Calculated properties

Task: estimate the GGA-PBE result for cubic aluminium nitride(110) surface (F-43m, #216) (d_slab = 4.7 Å).
Answer: mean distance to the closest neighbouring atom 1.832 Å, film thickness t from the outermost nuclear positions 3.118 Å and minimum nearest-neighbour distance 1.799 Å

Task: estimate the PBE+D3(BJ) result for a two-dimensional crystal of Hf2 Se6 Zr1 (C2/m, #12) (1 ML).
Answer: mean distance to the closest neighbouring atom 2.675 Å, thickness d from the bottommost to the topmost atom 3.181 Å, a-axis length 3.742 Å and b-axis lattice constant 19.41 Å

Task: estimate the GGA-PBEsol result for the (11-20) face of ZnSiN2 (zinc silicon nitride) (R3m, #160) (d_slab = 7.6 Å).
Answer: mean distance to the closest neighbouring atom 1.760 Å, film thickness t from the outermost nuclear positions 6.834 Å and minimum nearest-neighbour distance 1.637 Å

Task: estimate the GGA-PBEsol result for the (10-10) face of ZrN (zirconium(III) nitride) (P6_3/mmc, #194) (d_slab = 5.5 Å).
Answer: mean distance to the closest neighbouring atom 2.189 Å, film thickness t from the outermost nuclear positions 3.928 Å and minimum nearest-neighbour distance 2.167 Å

Q: What does GGA-PBEsol give for Al1 Ga1 N1 P1(11-20) surface (P3m1, #156) (d_slab = 5.2 Å)?
A: The mean distance to the closest neighbouring atom is 1.984 Å, the film thickness t from the outermost nuclear positions is 4.334 Å and the minimum nearest-neighbour distance is 1.824 Å.

Task: estimate the GGA-PBEsol result for Mg1 Te2 Zn1(11-20) surface (P3m1, #156) (d_slab = 6.6 Å).
Answer: mean distance to the closest neighbouring atom 2.633 Å, film thickness t from the outermost nuclear positions 4.900 Å and minimum nearest-neighbour distance 2.564 Å

Task: estimate the GGA-PBE result for As2 Co2 Sr1(101) surface (I4/mmm, #139) (d_slab = 3.8 Å).
Answer: mean distance to the closest neighbouring atom 2.450 Å, film thickness t from the outermost nuclear positions 2.802 Å and minimum nearest-neighbour distance 2.284 Å

Task: estimate the GGA-PBEsol result for the (111) face of Al (aluminium) (d_slab = 7.0 Å).
Answer: mean distance to the closest neighbouring atom 2.827 Å, film thickness t from the outermost nuclear positions 4.604 Å and minimum nearest-neighbour distance 2.827 Å